TPSS gives NiRh3Al6 (Amm2, #38) (remark: doubtful: it includes the strain energy of another functional's geometry) a mixing enthalpy with respect to I4/mmm Ni2Al3 and I4/mmm Rh2Al3 of 7.401 meV atom⁻¹.